Computed values

1. Pt3TeSSe4 (No. 8): PET-OMat-S (machine-learned potential) (remark: doubtful: it relaxed to a cell whose proportions differ from the given one's by over 8%) E_form -0.38 eV/atom
2. Sr2HfGeO6 (Fm-3m): LDA (remark: doubtful: it includes the strain energy of another functional's geometry) E_form -3.29 eV/atom
3. In4SeS3 (No. 187): revPBE+D3(BJ) (remark: doubtful: it includes the strain energy of another functional's geometry) E_form -0.56 eV/atom
4. manganese cobalt gold phosphide (Mn2CoAuP2) (No. 31): PBE (remark: doubtful) E_form -0.13 eV/atom
5. YNbO4 (P-4m2): AM05 E_form -2.92 eV/atom
6. titanium platinum silicide (TiPtSi) (No. 216): PBE (remark: doubtful: it includes the strain energy of another functional's geometry) E_form -0.94 eV/atom
7. AgCu5Sn2 (Pm): r²SCAN+rVV10 (remark: doubtful: it includes the strain energy of another functional's geometry) E_form 0.05 eV/atom
8. CoCuGeSi (Pm): MACE-MPA-0 (machine-learned potential) E_form -0.16 eV/atom
9. lithium tantalum niobium oxide (Li2TaNbO6) (No. 146): PBEsol E_form -2.76 eV/atom
10. scandium tantalum boride (ScTaB4) (No. 47): PBEsol (remark: doubtful: it includes the strain energy of another functional's geometry) E_form -0.97 eV/atom
11. tin vanadium oxide (SnV3O7) (No. 11): PBE+U E_form -2.29 eV/atom
12. PbTiCSe (R3m): r2SCAN (remark: doubtful: it includes the strain energy of another functional's geometry) E_form -0.06 eV/atom
13. Ta3Ti3C4Si2 (No. 156): AM05 (remark: doubtful: it includes the strain energy of another functional's geometry) E_form -0.81 eV/atom
14. Al6P5As (No. 21): PET-OMAD-S (machine-learned potential) E_form -0.54 eV/atom
15. tungsten molybdenum oxide (WMoO5) (No. 12), ordering with C2/m symmetry, 86% of pairs unlike: PBEsol E_form -2.08 eV/atom
16. Pb5Se2Te3 (No. 166): r2SCAN E_form -0.57 eV/atom